{"compound": "Cd4SnSe5", "space_group": "C2/m, monoclinic", "system": "substitutional aluminum impurity at the cadmium site (site 1 of 2), 1 out of 12", "method": "r²SCAN+rVV10", "mean density of states in a window of roughly ±0.4 eV centred on E_F [states/eV per atom]": 0.080}
{"compound": "YScB4", "space_group": "P6/mmm, hexagonal", "method": "r²SCAN", "mean density of states in a window of roughly ±0.4 eV centred on E_F [states/eV per atom]": 0.287}
{"compound": "CoCu6Al3", "space_group": "P3m1", "method": "r²SCAN", "mean density of states in a window of roughly ±0.4 eV centred on E_F [states/eV per atom]": 0.338, "spin polarization near the Fermi level [%]": -16.24, "largest on-site spin moment [μB]": 1.442}
{"compound": "Sc10Ga3As3", "space_group": "P-62m, hexagonal", "system": "substitutional titanium impurity at the scandium site (next to 3 As, 3 Ga and 2 Sc), 5% Ti doping", "method": "optB88-vdW", "remark": "doubtful: the average over energy may be far from the value at the Fermi level itself, and can even change the other way", "mean density of states in a window of roughly ±0.4 eV centred on E_F [states/eV per atom]": 0.812}
{"compound": "α-TiAu", "system": "substitutional silver impurity at the gold site, 1 out of 16", "method": "GGA-PBEsol", "mean density of states in a window of roughly ±0.4 eV centred on E_F [states/eV per atom]": 0.590}
{"compound": "Ba4CaAl5Sn", "space_group": "P-6m2, hexagonal", "system": "neutral barium interstitial, 33-site supercell", "method": "r²SCAN+SOC", "mean density of states in a window of roughly ±0.4 eV centred on E_F [states/eV per atom]": 0.326}
{"compound": "Ba2PtCuZn6", "space_group": "R-3m, rhombohedral", "method": "HISS", "mean density of states in a window of roughly ±0.4 eV centred on E_F [states/eV per atom]": 0.430}
{"compound": "MAX-phase Nb2GaC", "method": "HSEsol", "mean density of states in a window of roughly ±0.4 eV centred on E_F [states/eV per atom]": 0.306}
{"compound": "Fe5NiB6", "space_group": "Amm2, orthorhombic", "method": "BEEF-vdW", "mean density of states in a window of roughly ±0.4 eV centred on E_F [states/eV per atom]": 0.673, "spin polarization near the Fermi level [%]": -41.76, "largest on-site spin moment [μB]": 1.105}
{"compound": "SrAgZn2In", "space_group": "C2", "system": "Li substituting for Ag, 1 in 5", "method": "vdW-DF3-opt2", "mean density of states in a window of roughly ±0.4 eV centred on E_F [states/eV per atom]": 0.510}
{"compound": "Y3PtAl3Si2", "space_group": "P-62m", "system": "neutral Y vacancy, 27-atom cell", "method": "r²SCAN", "mean density of states in a window of roughly ±0.4 eV centred on E_F [states/eV per atom]": 0.314}
{"compound": "Co5NiS8", "space_group": "I-4m2, tetragonal", "system": "neutral nickel-on-sulfur antisite (next to 3 Co and 1 Ni), 28-site supercell", "method": "HISS", "mean density of states in a window of roughly ±0.4 eV centred on E_F [states/eV per atom]": 0.270}
{"compound": "BaNi3Zn2", "space_group": "P6/mmm", "system": "neutral Ne interstitial, 36-atom cell", "method": "MS-PBEl", "mean density of states in a window of roughly ±0.4 eV centred on E_F [states/eV per atom]": 0.487}
{"compound": "Y8SiBi3Te4", "space_group": "R-3m, rhombohedral", "method": "WC", "mean density of states in a window of roughly ±0.4 eV centred on E_F [states/eV per atom]": 0.370}
{"compound": "La2Ir3NiP4", "space_group": "P-4m2, tetragonal", "method": "r²SCAN+rVV10", "mean density of states in a window of roughly ±0.4 eV centred on E_F [states/eV per atom]": 0.526}
{"compound": "La2TiIr4Ge3", "space_group": "P-4m2, tetragonal", "system": "neutral iridium vacancy defect (site 2 of 3), 30-site supercell", "method": "r²SCAN+D3(BJ)", "mean density of states in a window of roughly ±0.4 eV centred on E_F [states/eV per atom]": 0.674}
{"compound": "Zr5Ge2Sb", "space_group": "Fmmm, orthorhombic", "method": "r²SCAN", "mean density of states in a window of roughly ±0.4 eV centred on E_F [states/eV per atom]": 0.829}
{"compound": "Hf2CoCu3Al2", "space_group": "P3m1, trigonal", "system": "substitutional cadmium impurity at the copper site (next to 3 Al, 3 Co, 1 Cu and 4 Hf), 1 out of 12", "method": "r²SCAN", "mean density of states in a window of roughly ±0.4 eV centred on E_F [states/eV per atom]": 0.444}
{"compound": "CaMgAl", "space_group": "C2/m, monoclinic", "method": "OFR2", "mean density of states in a window of roughly ±0.4 eV centred on E_F [states/eV per atom]": 0.566}
{"compound": "Y3Zn2Al3", "space_group": "Cmcm, orthorhombic", "system": "neutral aluminum-on-zinc antisite, 48-site supercell", "method": "HSE", "mean density of states in a window of roughly ±0.4 eV centred on E_F [states/eV per atom]": 0.537}
{"compound": "CaCuO2", "space_group": "P4/mmm", "system": "Cd substituting for Cu, 12.5% Cd", "method": "HSE", "mean density of states in a window of roughly ±0.4 eV centred on E_F [states/eV per atom]": 0.120}
{"compound": "MgCu6Zn6", "space_group": "P6/mmm, hexagonal", "method": "r²SCAN", "remark": "doubtful", "mean density of states in a window of roughly ±0.4 eV centred on E_F [states/eV per atom]": 0.286}
{"compound": "Ta2Nb2TiC5", "space_group": "R3m, rhombohedral", "system": "neutral carbon vacancy defect (next to 3 Nb and 3 Ti), 40-site supercell", "method": "SOGGA", "mean density of states in a window of roughly ±0.4 eV centred on E_F [states/eV per atom]": 0.346}
{"compound": "hexagonal Laves phase ZrV2", "system": "substitutional titanium impurity at the vanadium site (site 2 of 2), 1 out of 24", "method": "r²SCAN", "mean density of states in a window of roughly ±0.4 eV centred on E_F [states/eV per atom]": 1.650}
{"compound": "ordered Hf0.5Zr0.375Ti0.125", "space_group": "Pmn2_1, orthorhombic", "method": "r²SCAN+SOC", "mean density of states in a window of roughly ±0.4 eV centred on E_F [states/eV per atom]": 0.965}
{"compound": "In2BiTe", "space_group": "R-3m, rhombohedral", "system": "neutral indium vacancy defect, 28-site supercell", "method": "OFR2", "remark": "doubtful", "mean density of states in a window of roughly ±0.4 eV centred on E_F [states/eV per atom]": 0.487}
{"compound": "MgCr6P4", "space_group": "P-6m2, hexagonal", "system": "neutral phosphorus vacancy defect (6-fold site), 33-site supercell", "method": "HISS", "remark": "doubtful: the cells may be in different spin or electronic states, so their differences needn't come from the stated change", "mean density of states in a window of roughly ±0.4 eV centred on E_F [states/eV per atom]": 0.240, "spin polarization near the Fermi level [%]": -16.76, "net spin magnetization integrated over the cell [μB]": 41.43, "largest on-site spin moment [μB]": 2.969}
{"compound": "PuCo2Si2", "space_group": "Fmmm, orthorhombic", "system": "neutral cobalt-on-plutonium antisite, 30-site supercell", "method": "GGA-PBEsol", "mean density of states in a window of roughly ±0.4 eV centred on E_F [states/eV per atom]": 1.503, "spin polarization near the Fermi level [%]": 15.29, "net spin magnetization integrated over the cell [μB]": 4.67, "largest on-site spin moment [μB]": 4.642}
{"compound": "SnSiC2", "space_group": "R3m", "system": "Al substituting for Sn, 1 in 7", "method": "PBEsol+D3(BJ)", "mean density of states in a window of roughly ±0.4 eV centred on E_F [states/eV per atom]": 0.120}
{"compound": "TiPt2Al", "space_group": "P4/mmm, tetragonal", "system": "at a (001) biaxial strain of -1%", "method": "GGA-PBEsol", "mean density of states in a window of roughly ±0.4 eV centred on E_F [states/eV per atom]": 0.656}
{"compound": "YRuP", "space_group": "P-62m, hexagonal", "system": "neutral ruthenium vacancy defect, 27-site supercell", "method": "GGA-PBEsol", "mean density of states in a window of roughly ±0.4 eV centred on E_F [states/eV per atom]": 0.355}
{"compound": "BaCa2LaNi", "space_group": "P4/mmm, tetragonal", "method": "r²SCAN", "mean density of states in a window of roughly ±0.4 eV centred on E_F [states/eV per atom]": 0.893}